Computed values

La4AsO2 in P-3 by r²SCAN+rVV10 → calculated electronic band gap 0.00 eV
BiGaO2 in P21/c by r²SCAN+rVV10 (remark: without spin-orbit coupling) → calculated electronic band gap 0.06 eV